First-principles data

- L12 MgAg3 (space group Pm-3m): DFT (r2SCAN) plasma energy 9.0 eV, root mean square Fermi speed 1.39 ×10⁶ m/s, states of both spins at Fermi level 0.28 per eV per atom, electron phonon coupling lambda 0.20, transport electron phonon coupling 0.21, phonon energy below which half of the transport coupling lies 11 meV
- orthorhombic MgLiN, electrons as charge carriers: HSE06 with spin–orbit coupling highest power factor over relaxation time (300 K) 9.3 ×10¹⁰ W/(m K² s), highest power factor over relaxation time (600 K) 28 ×10¹⁰ W/(m K² s), highest power factor over relaxation time (900 K) 51 ×10¹⁰ W/(m K² s)
- ZnSnAsP (space group R3m): r2SCAN with spin–orbit coupling (remark: The undoped crystal's own electrons and holes change the coefficient by 10 μV/K or more up to 10¹⁹ per cm³ at 600 K and up to 10¹⁹ at 900 K, and the second set's often at heavier doping and lower temperature too. Those values, of which some even have their sign reversed, hang on the gap, and on giving electrons and holes the same relaxation time. r2SCAN usually makes a gap too narrow. HSE06 gives these bands a gap of 0.57 eV) undoped carriers of each sign (300 K) 3.2e+16 per cm³, undoped carriers of each sign (600 K) 1.1e+18 per cm³, undoped carriers of each sign (900 K) 6.5e+18 per cm³
- Ag<sub>2</sub>YO<sub>4</sub> (space group C2/c): r2SCAN and HSE06 static dielectric constant 13.9
- AlSrSiN<sub>3</sub> (space group P2<sub>1</sub>): DFT (r2SCAN) (remark: signs depend on the cell's orientation) piezoelectric stress coefficient (e14) -0.25 C/m², piezoelectric stress coefficient (e16) 0.34 C/m², piezoelectric stress coefficient (e21) 0.30 C/m², piezoelectric stress coefficient (e22) 0.02 C/m², piezoelectric stress coefficient (e23) 0.20 C/m², piezoelectric stress coefficient (e25) -0.12 C/m²
- Mg7NiSi4O16 (space group P-1): r2SCAN+U vibrational free energy (50 K) 86 meV/atom, vibrational free energy (100 K) 86 meV/atom, vibrational free energy (200 K) 81 meV/atom, vibrational free energy (298 K) 70 meV/atom, vibrational free energy (600 K) 4 meV/atom, vibrational free energy (1000 K) -136 meV/atom
- Y<sub>11</sub>Lu<sub>5</sub>O<sub>24</sub> (space group P1): DFT (r2SCAN) largest shear thickness coupling k2 0.0 %, largest clamped film e31f 0.03 C/m², largest harvesting figure 0.01 GPa
- FeSiP<sub>3</sub>O<sub>11</sub> (space group R-3c), absolute temperature 600 K: r2SCAN+U lattice thermal conductivity (a) 2.2 W/(m K), lattice thermal conductivity (b) 2.2 W/(m K), lattice thermal conductivity (c) 2.5 W/(m K)
- Sb<sub>4</sub>O<sub>5</sub>Cl<sub>2</sub> (space group P2<sub>1</sub>/c): r2SCAN+rVV10 (remark: has imaginary modes) most imaginary phonon frequency -27 cm-1, highest phonon frequency 880 cm-1, highest longitudinal phonon frequency at gamma 880 cm-1
- SrBaSiS<sub>4</sub> (space group P2<sub>1</sub>/m): r2SCAN+rVV10 percent change of axes for 1 percent of volume (a) 0.56, percent change of axes for 1 percent of volume (b) 0.33, percent change of axes for 1 percent of volume (c) 0.05
- BaSi<sub>2</sub>O<sub>2</sub>N<sub>2</sub> (space group Pbcn), electrons as charge carriers: HSE06 with spin–orbit coupling Seebeck coefficient at 300 K (doping 1e+18 per cm³) -523 μV/K, Seebeck coefficient at 300 K (doping 1e+19 per cm³) -325 μV/K, Seebeck coefficient at 300 K (doping 1e+20 per cm³) -136 μV/K, Seebeck coefficient at 300 K (doping 1e+21 per cm³) -18 μV/K
- matlockite-type BaIF (space group P4/nmm): hybrid DFT (HSE06) electronic permittivity 3.47, refractive index 1.86, birefringence 0.040, reflectance below the gap 0.091, electronic polarisability 9.21 Å³ per formula unit